DFT results

* AsSb (space group C2/m): vdW-DF3-opt1 density of states within about 0.2 eV of the Fermi level 0.082 states/eV per atom
* W-Pt compound WPt5 (space group P-62m): r2SCAN density of states within about 0.2 eV of the Fermi level 1.030 states/eV per atom
* Cr-Co compound CrCo2 (space group Cm), pressurized to 12 GPa: r2SCAN (remark: doubtful) density of states within about 0.2 eV of the Fermi level 0.998 states/eV per atom, spin polarisation near the Fermi level -12.04 %, largest spin moment on one atom 1.277 μB
* Ga4N2PAs (space group Cm): r2SCAN density of states within about 0.2 eV of the Fermi level 0.088 states/eV per atom
* MgTaCo2 (space group Fm-3m), on the lattice of MgTaIr2: N12 density of states within about 0.2 eV of the Fermi level 0.537 states/eV per atom, mean Fermi velocity 3.302 10⁵ m/s, spin polarisation near the Fermi level 73.17 %, largest spin moment on one atom 0.642 μB
* LaY2Co2B2O3 (space group I4/mmm): WC density of states within about 0.2 eV of the Fermi level 0.319 states/eV per atom
* PdCo3SiGe3 (space group Cm): HISS density of states within about 0.2 eV of the Fermi level 0.209 states/eV per atom
* Sc5SeS4 (space group R-3m): LDA density of states within about 0.2 eV of the Fermi level 0.522 states/eV per atom
* rutile TaO2 (space group P4_2/mnm), +2.25% strain along [100], no Poisson relaxation: v2-sregTM density of states within about 0.2 eV of the Fermi level 0.377 states/eV per atom
* ordered Mg0.5Zn0.5Pt3 (space group Fm-3m), ε_biax = -0.8% in the (111) plane: BEEF-vdW density of states within about 0.2 eV of the Fermi level 0.965 states/eV per atom, energy relative to the unstrained cell 2.037 meV/atom, mean in-plane stress, positive in tension -2.689 GPa
* NpAsS (space group P4/nmm), ε_biax = +1.5% in the (001) plane: LDA density of states within about 0.2 eV of the Fermi level 1.984 states/eV per atom, spin polarisation near the Fermi level 86.70 %, largest spin moment on one atom 3.236 μB
* Co-Pt-Fe-Ni compound Co6Pt2FeNi (space group Amm2): r2SCAN density of states within about 0.2 eV of the Fermi level 0.814 states/eV per atom, spin polarisation near the Fermi level -62.92 %, largest spin moment on one atom 3.142 μB
* Au-In-Bi compound Au2In2Bi (space group P-3m1), at the lattice parameters of Au2In2Sb: MS2 (remark: doubtful: the k-mesh, or the interpolation on it, may be too coarse) density of states within about 0.2 eV of the Fermi level 0.378 states/eV per atom
* δ-NbNi3: r2SCAN+rVV10+SOC density of states within about 0.2 eV of the Fermi level 0.622 states/eV per atom
* Fe-Cu-Ga compound FeCuGa2 (space group P4/mmm): LDA density of states within about 0.2 eV of the Fermi level 0.611 states/eV per atom, mean Fermi velocity 3.883 10⁵ m/s, spin polarisation near the Fermi level -21.83 %, largest spin moment on one atom 1.210 μB
* zirconium tin selenide (ZrSnSe4) (space group P2/m), at the lattice parameters of ZrTiSe4: r2SCAN+rVV10 density of states within about 0.2 eV of the Fermi level 0.157 states/eV per atom
* Mo3Au5 (space group Cmmm): optB88-vdW density of states within about 0.2 eV of the Fermi level 0.990 states/eV per atom
* B2 SnTe, pressurized to 4 GPa: HSEsol density of states within about 0.2 eV of the Fermi level 0.570 states/eV per atom, mean Fermi velocity 10.03 10⁵ m/s
* Ni2In (space group Fd-3m): mBEEF density of states within about 0.2 eV of the Fermi level 1.129 states/eV per atom, energy relative to the P63/mmc structure 0.32 meV/atom
* TaMn2Ga (space group P4/mmm), +1.2% biaxial strain in the (001) plane: r2SCAN (remark: doubtful: it relaxed to a cell whose proportions differ from the given one's by over 8%) density of states within about 0.2 eV of the Fermi level 0.706 states/eV per atom, mean Fermi velocity 2.794 10⁵ m/s, spin polarisation near the Fermi level 39.14 %, largest spin moment on one atom 2.623 μB, energy relative to the unstrained cell -0.633 meV/atom, mean in-plane stress, positive in tension -1.677 GPa
* Co-Ag-Ni compound CoAgNi5 (space group R3m): r2SCAN density of states within about 0.2 eV of the Fermi level 1.064 states/eV per atom, spin polarisation near the Fermi level -73.44 %, largest spin moment on one atom 1.989 μB
* Au-Cu compound Au3Cu7 (space group C2/m), -1.2% uniaxial deformation along [100]: r2SCAN+SOC density of states within about 0.2 eV of the Fermi level 0.274 states/eV per atom
* Mn-Co-Pb compound MnCo2Pb (space group Fm-3m), -1.5% uniaxial deformation along [001]: PBEsol density of states within about 0.2 eV of the Fermi level 0.399 states/eV per atom, mean Fermi velocity 4.975 10⁵ m/s, largest spin moment on one atom 3.181 μB, energy relative to the unstrained cell 1.048 meV/atom, uniaxial stress, positive in tension -1.677 GPa
* UPtSn (space group F-43m): LDA density of states within about 0.2 eV of the Fermi level 2.362 states/eV per atom, mean Fermi velocity 0.526 10⁵ m/s, spin polarisation near the Fermi level 95.42 %, shear modulus (Hill average) 41.16 GPa, Young's modulus (Hill average) 112.1 GPa, elastic constant C11 205.4 GPa
* Ce-La-Cd-Pb compound CeLaCd3Pb3 (space group P-4m2), ε_biax = -2.4% in the (100) plane: rev-vdW-DF2 density of states within about 0.2 eV of the Fermi level 1.246 states/eV per atom
* vanadium selenide (V2Se3) (space group R-3): LDA density of states within about 0.2 eV of the Fermi level 0.674 states/eV per atom, spin polarisation near the Fermi level 18.14 %, largest spin moment on one atom 1.393 μB
* Cu3Sn (space group P63/mmc), -2.4% biaxial strain in the (11-20) plane: PBEsol (remark: doubtful) density of states within about 0.2 eV of the Fermi level 0.275 states/eV per atom
* Nb4Ru5Cu (space group C2/m): r2SCAN density of states within about 0.2 eV of the Fermi level 0.488 states/eV per atom, shear modulus (Hill average) 84.30 GPa, Young's modulus (Hill average) 226.5 GPa, Poisson's ratio (Hill average) 0.343, longitudinal speed of sound in a polycrystal 5.878 km/s, transverse speed of sound in a polycrystal 2.871 km/s
* Zr2Cu3AgSn4 (space group C222): LDA density of states within about 0.2 eV of the Fermi level 0.454 states/eV per atom
* ZnTa4In5 (space group P4/mmm): HSE06 density of states within about 0.2 eV of the Fermi level 0.449 states/eV per atom
* Ni-Fe compound Ni3Fe (space group Pmmm): HSE06 density of states within about 0.2 eV of the Fermi level 0.382 states/eV per atom, spin polarisation near the Fermi level -46.11 %, largest spin moment on one atom 3.378 μB, energy relative to the Pm-3m structure 91.68 meV/atom [measured: Ni3Fe (Cu3Au type, Pm-3m): ordered moment 2.99 μB (for Fe, ordered state)]
* ordered PbNb0.5Ta0.5O3 (space group P4/mmm): rVV10 density of states within about 0.2 eV of the Fermi level 0.435 states/eV per atom